VNi₁₂In₃ (#123) by DFT-r2SCAN → calculated band gap 0.00 eV
Ac5Pd2O12 (C2/m) by DFT-HSE06 → calculated band gap 0.06 eV
C₆H₄Cu₂N₄S₂ (#14) by DFT-HSE06 → calculated band gap 2.06 eV
CaB₂S₄ (#148) by DFT-r2SCAN → calculated band gap 3.19 eV